- HfSnS2Se2 (P-3m1): rev-vdW-DF2 shear modulus (VRH average) 23.36 GPa, E_Hill 57.29 GPa, elastic modulus C11 119.7 GPa, elastic modulus C12 28.58 GPa, elastic modulus C13 11.39 GPa, elastic modulus C33 34.04 GPa
- rock-salt BaTe (Fm-3m): r²SCAN ν_H 0.255, longitudinal sound speed in the polycrystalline material 3.312 km/s, polycrystalline shear wave velocity 1.898 km/s, Debye temperature Θ_D from the average sound velocity 177.8 K
- MgCdSTe (P3m1), +1% uniaxial strain along [0001], other dimensions held: PET-OMat-S+D3(BJ) (machine-learned potential) (remark: without LO-TO splitting) highest-frequency Γ mode without LO–TO splitting 346 cm^-1
- tetragonal CNTi4 (#119): GGA-PBEsol e-ph resistivity at 300 K (I ∥ ab) 25.92 μΩ·cm, phonon-induced electrical resistivity in the c direction at 300 K 27.12 μΩ·cm, electron-phonon coupling constant λ 0.301, electronic mean free path ℓ at 300 K 5.559 nm
- Mg8Cu2AlZn (P422), +1% uniaxial strain along [001]: r²SCAN lowest zone-centre optic mode frequency (negative when imaginary) 103.3 cm^-1
- B1 magnesium selenide, -3% uniaxial strain along [111], other dimensions held: LDA (remark: without LO-TO splitting) highest-frequency Γ mode without LO–TO splitting 218 cm^-1
- rhombohedral BeSTe3Zn3 (#160): LDA computed min. direct gap 1.407 eV
- ScPbIO6 (P312): HSE06 lowest zone-centre optic mode frequency (negative when imaginary) 70.39 cm^-1
- orthorhombic As4PdSr3 (#71): r²SCAN+rVV10 ΔE_f -1.06 eV/atom
- orthorhombic As3Ga3InSb (#38): TPSSh computed min. direct gap 0.513 eV
- cubic O8Sr6Zr (#225), at 4 GPa: GGA-PBEsol lowest zone-centre optic mode frequency (negative when imaginary) 71.72 cm^-1, κ_l,avg (300 K) 6.445 W/mK, κ_l,avg (300 K, no isotope scattering) 6.466 W/mK
- cubic LiRhSbY (#216): PET-OMAD-S (machine-learned potential) (remark: without LO-TO splitting) highest-frequency Γ mode without LO–TO splitting 335 cm^-1
- tetragonal AuCu2Zn (#119): GGA-PBEsol (remark: without LO-TO splitting) highest-frequency Γ mode without LO–TO splitting 206 cm^-1
- tetragonal aluminium thiophosphate (#82): MACE-MPA-0 (machine-learned potential) elastic modulus C44 22.25 GPa, ν_H 0.231, longitudinal sound speed in the polycrystalline material 4.549 km/s, polycrystalline shear wave velocity 2.691 km/s, Debye temperature Θ_D from the average sound velocity 310.3 K
- tetragonal CuNiSi2Zr (#119): LDA mean density of states in a window of roughly ±0.2 eV centred on E_F 0.282 states/eV per atom, shear modulus (VRH average) 95.13 GPa, E_Hill 243.6 GPa, elastic modulus C11 280.9 GPa, elastic modulus C12 118.3 GPa, elastic modulus C13 141.3 GPa
- monoclinic LuO8Y3 (#8): MACE-MPA-0 (machine-learned potential) shear modulus (VRH average) 55.53 GPa, E_Hill 148.9 GPa, largest normal-mode wavenumber at the simulation cell's Brillouin-zone center 889.3 cm^-1, E_mix (ref. YO2 and LuO2, both C2/m) 4.763 meV/atom, ν_H 0.341, longitudinal sound speed in the polycrystalline material 6.160 km/s
- orthorhombic Al3As3In2P2 (#44), at 2 GPa: r²SCAN lowest zone-centre optic mode frequency (negative when imaginary) 54.73 cm^-1, average high-frequency dielectric constant 8.756, isotropically averaged refractive index n(λ → ∞) 2.959
- trigonal Ga3Ge2O14SbSr3 (#150), +3% biaxial strain in the (0001) plane, other dimensions held: DD-RSH-CAM computed min. direct gap 6.928 eV
- orthorhombic Ga3InPSb3 (#25), on the lattice of InAl3PSb3: PET-OMat-S (machine-learned potential) lowest zone-centre optic mode frequency (negative when imaginary) 36.54 cm^-1
- trigonal Au2LuMgZn2 (#164): r²SCAN density 10.96 g/cm³, average nearest-neighbor distance ⟨d_NN⟩ 2.717 Å, a 4.457 Å, cell length c 6.379 Å, average distance from the Lu site to its 14 nearest neighbors 3.112 Å
- tetragonal I6InSeTl (#82): GGA-PBEsol ΔE_f -0.43 eV/atom
- rhombohedral CO3Rb (#167): r²SCAN ΔE_f -1.43 eV/atom
- ReB2-type osmium diboride: r²SCAN+SOC ΔE_f -0.20 eV/atom
- Pd2PtAl3 (P4/mmm): optB88-vdW mean density of states in a window of roughly ±0.2 eV centred on E_F 0.325 states/eV per atom
- monoclinic AuLaOS2 (#4): r²SCAN+D3(BJ) (remark: doubtful: it includes the strain energy of another functional's geometry) E_mix (ref. LaAuO3 and LaAuS3, both P21/m) 62.30 meV/atom
- orthorhombic ordered Ta0.75Nb0.25N (#25): GGA-PBEsol mean density of states in a window of roughly ±0.2 eV centred on E_F 0.049 states/eV per atom, shear modulus (VRH average) 250.6 GPa, E_Hill 609.4 GPa, ν_H 0.216, longitudinal sound speed in the polycrystalline material 7.157 km/s, polycrystalline shear wave velocity 4.309 km/s
- GaAlBP3 (P3m1): rSCAN mean atomic volume 17.6 Å³ per atom
- trigonal Cs2F6Pb (#164), at 4.5 GPa: r²SCAN+rVV10 computed band gap E_g 4.48 eV
- Fe2Pd (Fd-3m): r²SCAN mean atomic volume 13.1 Å³ per atom
- triclinic Pt5Sn (#2): r²SCAN+SOC mean density of states in a window of roughly ±0.4 eV centred on E_F 0.719 states/eV per atom
- tetragonal ordered Cd0.75Zn0.25Se (#121): GGA-PBEsol (remark: without LO-TO splitting) highest-frequency Γ mode without LO–TO splitting 206 cm^-1
- RhZn2Ga (P63/mmc): GGA-PBEsol elastic modulus C33 177.9 GPa, elastic modulus C44 34.84 GPa, ν_H 0.357, longitudinal sound speed in the polycrystalline material 4.728 km/s, polycrystalline shear wave velocity 2.230 km/s, Debye temperature Θ_D from the average sound velocity 303.6 K